Within bond-order (force field), ZnTe in P6$_{4}$22 (+6.75% [0001]/[1-100] shear strain) (remark: doubtful: it relaxed to a cell whose proportions differ from the given one's by over 8%) is found to have a lowest q = 0 optical phonon frequency ν$_{opt}$ (minus sign if imaginary) of 30.42 cm^-1. CdMg$_{3}$Se$_{2}$STe in Cm was studied in r2SCAN, where its lowest q = 0 optical phonon frequency ν$_{opt}$ (minus sign if imaginary) equals 57.81 cm^-1.